Simulation summary

isokite (CaFMgO₄P), +1.12% [100]/[010] shear strain | r2SCAN | lowest zone-center optical phonon frequency (negative if imaginary): 43.65 1/cm | average high-frequency dielectric constant: 2.623 | mean long-wavelength refractive index: 1.619; vs experiment: unstrained CaFMgO4P (isokite, C2/c): refractive index = 1.594 (at 589 nm, monoclinic)
W2V2Ge3Si5 (P4mm) | HSE06 | E_f: -0.25 eV/atom
Al₂GaInSb₄ (Cm) | PBEsol | electron effective mass: 0.04 m_e
CdPbS₂ (R3m) | HSE06 (remark: without LO-TO splitting) | highest Γ-point phonon frequency: 285 1/cm
Zr2Ru3PtSi3 (Amm2) | WC (remark: doubtful: it includes the strain energy of another functional's geometry) | E_f: -0.83 eV/atom
NiRh₄ (Immm) | MACE-MPA-0 (machine-learned potential) | E_f: 0.02 eV/atom
BeMg2ZnS4 (P-42m) | LDA | polycrystalline longitudinal elastic wave velocity vl: 6.415 km/s | transverse acoustic velocity vT in polycrystalline form: 3.230 km/s | Debye temperature derived from elastic moduli: 405.6 K
AuInIrZr (F4̄3m) | r2SCAN | crystal density: 13.48 g/cm3 | mean nearest-neighbour (NN) spacing: 2.877 Å | a-axis length: 6.645 Å | average nearest-neighbor distance at the 8-coordinate Au site: 2.877 Å
Gd₃HfO (P4̄m2) | MACE-MPA-0 (machine-learned potential) | incompressibility: 88 GPa
Al₂CoNi (Cm) | PBEsol | bulk resistivity at room temperature: 15.2 μΩ·cm
MgS₃Zn₂ (P3m1), under an applied pressure of 0.5 GPa | PBEsol | lowest zone-center optical phonon frequency (negative if imaginary): 56.61 1/cm | direction-averaged lattice contribution to the thermal conductivity at 300 K: 16.91 W m-1 K-1 | κL perpendicular to c at 300 K: 18.66 W m-1 K-1 | κL,c(300 K): 13.40 W m-1 K-1 | direction-averaged lattice contribution to the thermal conductivity at 300 K with every element isotopically pure: 17.67 W m-1 K-1
Br₄Li₂Mg (Cmmm), +0.75% [100]/[001] shear strain | HSE06+BSE | refractive index at 589 nm including excitonic effects: 2.027
CSi2Ge2 (Cm) | PBEsol | cell volume per atom: 16.6 Å3/atom
Cl₂LiTl (Cmcm) | sX-LDA | calculated Eg: 3.75 eV
In₂SSi (R3̄m) | r2SCAN-L | near-Fermi-level density of states (DOS, window half-width ≈ 0.2 eV): 0.417 states/eV per atom | mean Fermi velocity ⟨vF⟩: 7.475 10⁵ m/s
As₂Ba₃Sb (P6̄2m) | r2SCAN | lowest zone-center optical phonon frequency (negative if imaginary): 53.69 1/cm | direction-averaged lattice contribution to the thermal conductivity at 300 K: 1.466 W m-1 K-1 | κL perpendicular to c at 300 K: 1.559 W m-1 K-1 | κL,c(300 K): 1.279 W m-1 K-1 | direction-averaged lattice contribution to the thermal conductivity at 300 K with every element isotopically pure: 1.468 W m-1 K-1
Ba₃O₇Ti₂ (Fmm2), -0.75% [010] uniaxial strain | HSE06 | calculated Eg: 3.91 eV
AgCs₂F₆Ga (P3̄m1) | PET-MAD-S 1.6 (machine-learned potential) | lowest zone-center optical phonon frequency (negative if imaginary): 48.37 1/cm
CsIn3Br4 (Cmmm) | DD-RSH-CAM | calculated Eg: 3.00 eV
Cu₂GeS₃TeZn (Cm) | N12 (remark: without LO-TO splitting) | highest Γ-point phonon frequency: 353 1/cm
Ag₂CdGeSe₂Te₂ (C2), +1% [010] uniaxial strain | r2SCAN | calculated lowest direct bandgap: 0.238 eV
AuMoTa (Cmmm) | PBEsol | transverse acoustic velocity vT in polycrystalline form: 1.990 km/s | Debye temperature derived from elastic moduli: 262.9 K
3R-WS2 (R3m), +1.2% shear strain between [11-20] and [1-100] | HSEsol | calculated lowest direct bandgap: 2.417 eV; vs experiment: unstrained WS2 (3R, R3m): smallest direct gap = 2.06 eV (77 K, A exciton transition energy, exciton binding not added)
CuSn (P6/mmm) | WC (remark: doubtful: it includes the strain energy of another functional's geometry) | energy per atom referenced to the P63/mmc structure: 107.2 meV atom⁻¹
AlCuMg (Imma) | AM05 | near-Fermi-level density of states (DOS, window half-width ≈ 0.2 eV): 0.248 states/eV per atom
Co₄Ga₃Ge (P4/mmm), ε = +1% along [110], all other strain components zero | r2SCAN | magnetic moment: 0.30 Bohr magnetons per atom
CNSiZr (R3m) | PBEsol (remark: doubtful: the cell is unstable against strain in DFT) | c11: 351.0 GPa | c12: 252.1 GPa | c13: 106.2 GPa | c33: 503.6 GPa | c44: 3.57 GPa
Ag₂GeS₂Te (Cmc2₁), +1.5% [010]/[001] shear strain | r2SCAN | calculated Eg: 0.81 eV
MgPdPtSi (Pmmm), constrained to the MgPtPdGe lattice | r2SCAN | mean nearest-neighbour (NN) spacing: 2.703 Å | average nearest-neighbor distance at the 12-coordinate Si site: 2.800 Å
Cd₅Cu (P3̄m1) | r2SCAN | cell volume per atom: 19.8 Å3/atom
Hg₂STe₂Zn (Cm) | PBEsol | isotropic shear modulus μ (Hill approximation): 17.76 GPa | Hill-averaged Young's modulus: 47.60 GPa | ν_VRH: 0.340 | polycrystalline longitudinal elastic wave velocity vl: 3.188 km/s | transverse acoustic velocity vT in polycrystalline form: 1.568 km/s | Debye temperature derived from elastic moduli: 170.8 K
BeCd2O3 (Imm2) | r2SCAN | E_f: -1.66 eV/atom